Computed values

1. Mn2S3 [R-3c]: PBEsol+DMFT largest long-lived d-shell local moment in the paramagnetic state 3.115 Bohr magnetons, maximum equal-time d-shell moment 3.420 Bohr magnetons
2. ordered Ta0.5Nb0.5CoSi2 [P-4m2, No. 115]: PBEsol+DMFT largest long-lived d-shell local moment in the paramagnetic state 0.287 Bohr magnetons, maximum equal-time d-shell moment 1.701 Bohr magnetons, QP mass enhancement 1.348
3. body-centered cubic V, -1% biaxial strain parallel to (111): PBEsol+DMFT largest long-lived d-shell local moment in the paramagnetic state 0.314 Bohr magnetons, maximum equal-time d-shell moment 1.926 Bohr magnetons, QP mass enhancement 1.340
4. Pt6CoCr [P4mm, No. 99], (001) in-plane biaxial strain of +2%, no out-of-plane cell relaxation: PBEsol+DMFT largest long-lived d-shell local moment in the paramagnetic state 3.636 Bohr magnetons, maximum equal-time d-shell moment 3.858 Bohr magnetons
5. RhNiCs2S4 [P2/c, No. 13], -1% [010] uniaxial strain: PBEsol+DMFT largest long-lived d-shell local moment in the paramagnetic state 0.665 Bohr magnetons, maximum equal-time d-shell moment 1.216 Bohr magnetons, QP mass enhancement 1.913
6. Mn6NO [R-3, No. 148]: PBEsol+DMFT (remark: not the ground state) largest long-lived d-shell local moment in the paramagnetic state 1.398 Bohr magnetons, maximum equal-time d-shell moment 2.459 Bohr magnetons, QP mass enhancement 3.017
7. Ta4FeCu3 [Pmmm], on the lattice of Hf4FeCu3: PBEsol+DMFT largest long-lived d-shell local moment in the paramagnetic state 1.111 Bohr magnetons, maximum equal-time d-shell moment 1.986 Bohr magnetons, QP mass enhancement 1.804
8. Ga2Al2Co2Mn [Fmm2, No. 42]: PBEsol+DMFT largest long-lived d-shell local moment in the paramagnetic state 1.615 Bohr magnetons, maximum equal-time d-shell moment 2.389 Bohr magnetons, QP mass enhancement 2.869
9. Zn4CoY [F-43m, No. 216]: PBEsol+DMFT largest long-lived d-shell local moment in the paramagnetic state 0.082 Bohr magnetons, maximum equal-time d-shell moment 1.423 Bohr magnetons
10. Al4Ni2CoFeIr4Zr4 [I-42m, No. 121], +3% biaxial strain parallel to (001): PBEsol+DMFT largest long-lived d-shell local moment in the paramagnetic state 0.730 Bohr magnetons, maximum equal-time d-shell moment 1.837 Bohr magnetons, QP mass enhancement 1.740
11. CoZrGe2 [P4/nmm, No. 129]: PBEsol+DMFT largest long-lived d-shell local moment in the paramagnetic state 0.177 Bohr magnetons, maximum equal-time d-shell moment 1.415 Bohr magnetons, QP mass enhancement 1.226
12. Ti3AsO2 [P-3m1]: PBEsol+DMFT largest long-lived d-shell local moment in the paramagnetic state 0.297 Bohr magnetons, maximum equal-time d-shell moment 1.589 Bohr magnetons, QP mass enhancement 1.374